Calculated properties

At the rev-vdW-DF2//r2SCAN+rVV10 level, the reaction Hf(NMe2)3* + F* → Hf vacancy + HfF(NMe2)3(g) at a top Hf atom (originally bonded to 5 F and 1 O) on amorphous HfO₂ surface with an F coverage of 6.7 nm⁻² (periodic surface cell, 1.19 nm² in area) (remark: not checked against measurements; one patch of a glass that a learned potential made; the surface is metastable, as it has a lower form) shows an energy change on desorption of the etch product of 3.93 eV. At the rev-vdW-DF2//r2SCAN+rVV10 level, the reaction Sr(OCH3)* + F* → Sr vacancy + SrF(OCH3)(g) at a top Sr atom (originally bonded to 7 F) on (111) SrF₂ surface (periodic surface cell, 1.29 nm² in area) (remark: not checked against measurements) shows an energy change on desorption of the etch product of 6.07 eV. According to RPBE//r2SCAN+rVV10, the reaction La(CH3)3* → La vacancy + La(CH3)3(g) at a top La atom (originally bonded to 9 F) on (0001) LaF₃ surface (periodic surface cell, 1.33 nm² in area) (remark: not checked against measurements) has an energy change on desorption of the etch product of 1.68 eV. At the HSE06-D3(BJ)//r2SCAN+rVV10 level, the reaction InCl3(CH3CN)2* + 3 H* (on O) → In vacancy holding 3 H + InCl3(CH3CN)2(g) at a top In atom (originally bonded to 5 O) on clean bixbyite In₂O₃(111) (periodic surface cell, 1.78 nm² in area) (remark: not checked against measurements; a state may be metastable) shows an energy change on desorption of the etch product of 3.45 eV. According to ωB97M-V//r2SCAN+rVV10, the reaction Al(NH3)* + 3 F* → Al vacancy + AlF3(NH3)(g) at a top Al atom (originally bonded to 3 F and 3 O) on fluorine-passivated α-Al₂O₃(0001) with 10.2 fluorine atoms per nm² (rebuilt surface, 1.37 nm² simulation cell) (remark: not checked against measurements; a state may be metastable; the starting site has a lower form; the surface has many rebuilt forms, and lower ones may exist) has an energy change on desorption of the etch product of 5.02 eV. According to ωB97M-V//r2SCAN+rVV10, the reaction ZrI* + 3 F* → Zr vacancy + ZrF3I(g) at a top Zr atom (originally bonded to 6 F) on β-ZrF₄(-111) surface (periodic surface cell, 1.80 nm² in area) (remark: not checked against measurements) has an energy change on desorption of the etch product of 2.63 eV. According to rev-vdW-DF2//r2SCAN+rVV10, the reaction Ga(acac)* + 2 F* → Ga vacancy + GaF2(acac)(g) at a top Ga atom (originally bonded to 3 F and 2 O) on fluorinated β-Ga2O3(010), with 11.6 F per nm² (1.37 nm² cell) (remark: not checked against measurements; the surface is metastable, as it has a lower form) has an energy change on desorption of the etch product of 3.94 eV. According to r2SCAN+rVV10, the reaction Al(NMe2)* + 2 F* → Al vacancy + AlF2(NMe2)(g) at a top Al atom (originally bonded to 5 F) on 5-coordinate surface site on α-AlF₃(01-12) (periodic surface cell, 1.92 nm² in area) (remark: not checked against measurements; a state may be metastable) has an energy change on desorption of the etch product of 5.37 eV. At the HSE06-D3(BJ)//r2SCAN+rVV10 level, the reaction Hf(hfac)2* + 2 F* → Hf vacancy + HfF2(hfac)2(g) at a top Hf atom (originally bonded to already come out onto the surface, 6.3 Å from its site, and has 6 F) on HfO₂(-111) (monoclinic, fluorinated surface, 18.3 F/nm²) (rebuilt surface, 1.31 nm² simulation cell) (remark: not checked against measurements; crowded by its periodic images; the surface has many rebuilt forms, and lower ones may exist; the surface is metastable, as it has a lower form) shows an energy change on desorption of the etch product of 3.46 eV. At the HSE06-D3(BJ)//r2SCAN+rVV10 level, the reaction Ni(OiPr)2* → Ni vacancy + Ni(OiPr)2(g) at a top Ni atom (originally bonded to 5 Cl) on (10-14) NiCl₂ surface (periodic surface cell, 1.44 nm² in area) (remark: not checked against measurements) shows an energy change on desorption of the etch product of 3.35 eV. According to HSE06-D3(BJ)//r2SCAN+rVV10, the reaction Zn(HCOO)2* → Zn vacancy + Zn(HCOO)2(g) at a top Zn atom (originally bonded to 4 Cl) on δ-ZnCl2(100) (1.82 nm² cell) (remark: not checked against measurements) has an energy change on desorption of the etch product of 2.91 eV. At the ωB97M-V//r2SCAN+rVV10 level, the reaction ZnCl2* → Zn vacancy + ZnCl2(g) at a top Zn atom (originally bonded to 5 F) on (110) ZnF₂ surface (periodic surface cell, 1.65 nm² in area) (remark: not checked against measurements; a state may be metastable) shows an energy change on desorption of the etch product of 3.06 eV. According to RPBE//r2SCAN+rVV10, the reaction ScBr* + 2 F* → Sc vacancy + ScF2Br(g) at a top Sc atom (originally bonded to 5 F) on 5-fold site on the ScF₃(100) surface (periodic surface cell, 1.62 nm² in area) (remark: not checked against measurements; the vacancy's form may be peculiar to r2SCAN+rVV10) has an energy change on desorption of the etch product of 4.46 eV. At the ωB97M-V//r2SCAN+rVV10 level, the reaction Hf(C2H5)* + 3 F* → Hf vacancy + HfF3(C2H5)(g) at a top Hf atom (originally bonded to 6 F) on (100) HfF₄ surface (periodic surface cell, 1.52 nm² in area) (remark: not checked against measurements) shows an energy change on desorption of the etch product of 3.85 eV. According to RPBE//r2SCAN+rVV10, the reaction Sn(CH3)2* + 2 F* → Sn vacancy + SnF2(CH3)2(g) at a top Sn atom (originally bonded to 6 F) on (001) SnF₄ surface (periodic surface cell, 1.65 nm² in area) (remark: not checked against measurements; a state may be metastable) has an energy change on desorption of the etch product of -0.02 eV. At the RPBE//r2SCAN+rVV10 level, the reaction Co(Me2amd)* + Cl* → Co vacancy + CoCl(Me2amd)(g) (Me2amd = N,N'-dimethylacetamidinate) at a top Co atom (originally bonded to 5 Cl) on (10-14) CoCl₂ surface (periodic surface cell, 1.49 nm² in area) (remark: not checked against measurements; another spin state is close in energy) shows an energy change on desorption of the etch product of 0.36 eV. According to rev-vdW-DF2//r2SCAN+rVV10, the reaction HfCl4* → Hf vacancy + HfCl4(g) at a top Hf atom (originally bonded to 6 F) on non-crystalline HfOF₂ (periodic surface cell, 1.39 nm² in area) (remark: not checked against measurements; a state may be metastable; one site of one small amorphous model) has an energy change on desorption of the etch product of 1.70 eV. At the HSE06-D3(BJ)//r2SCAN+rVV10 level, the reaction GaCl2* + F* → Ga vacancy + GaFCl2(g) at a top Ga atom (originally bonded to 6 F) on six-coordinated surface site of GaF₃(01-12) (periodic surface cell, 2.01 nm² in area) (remark: not checked against measurements; a state may be metastable) shows an energy change on desorption of the etch product of 3.37 eV. According to HSE06-D3(BJ)//r2SCAN+rVV10, the reaction ZnCl2(NH3)2* + 2 H* (on O) → Zn vacancy holding 2 H + ZnCl2(NH3)2(g) at a top Zn atom (originally bonded to 3 O) on bare (10-10) surface of wurtzite ZnO (periodic surface cell, 1.34 nm² in area) (remark: not checked against measurements; a state may be metastable) has an energy change on desorption of the etch product of 3.79 eV. At the HSE06-D3(BJ)//r2SCAN+rVV10 level, the reaction In(hfac)2* + F* → In vacancy + InF(hfac)2(g) at a top In atom (originally bonded to 6 F) on (01-12) InF₃ surface (periodic surface cell, 1.17 nm² in area) (remark: not checked against measurements; a state may be metastable; crowded by its periodic images) shows an energy change on desorption of the etch product of 3.30 eV. At the rev-vdW-DF2//r2SCAN+rVV10 level, the reaction Hf(HCOO)2* + 2 F* → Hf vacancy + HfF2(HCOO)2(g) at a top Hf atom (originally bonded to 6 F) on (100) HfF₄ surface (periodic surface cell, 1.52 nm² in area) (remark: not checked against measurements) shows an energy change on desorption of the etch product of 3.59 eV. At the RPBE//r2SCAN+rVV10 level, the reaction Ir(acac)* → Ir(acac)(g) at the added Ir atom (originally bonded to 3 Ir) on Ir(111) with a single adatom (periodic surface cell, 1.59 nm² in area) (remark: not checked against measurements) shows an energy change on desorption of the etch product of 4.21 eV. At the RPBE//r2SCAN+rVV10 level, the reaction Cu(HCOO)* + H* (on O) → Cu vacancy holding 1 H + Cu(HCOO)(g) at a top Cu atom (originally bonded to 1 O) on Cu₂O (111) surface, no adsorbates (periodic surface cell, 1.24 nm² in area) (remark: not checked against measurements; its electronic state is in doubt) shows an energy change on desorption of the etch product of 2.33 eV. According to rev-vdW-DF2//r2SCAN+rVV10, the reaction LaI* + 2 Cl* → La vacancy + LaCl2I(g) at a top La atom (originally bonded to 8 Cl) on (10-10) LaCl₃ surface (periodic surface cell, 1.96 nm² in area) (remark: not checked against measurements) has an energy change on desorption of the etch product of 4.58 eV. According to RPBE//r2SCAN+rVV10, the reaction Mg(CH3)2* → Mg vacancy + Mg(CH3)2(g) at a top Mg atom (originally bonded to 5 Cl) on (10-14) MgCl₂ surface (periodic surface cell, 1.56 nm² in area) (remark: not checked against measurements) has an energy change on desorption of the etch product of 0.86 eV. According to ωB97M-V//r2SCAN+rVV10, the reaction Mn(hfac)* + Cl* → Mn vacancy + MnCl(hfac)(g) at a top Mn atom (originally bonded to 5 Cl) on (10-14) MnCl₂ surface (periodic surface cell, 1.58 nm² in area) (remark: not checked against measurements) has an energy change on desorption of the etch product of 2.60 eV.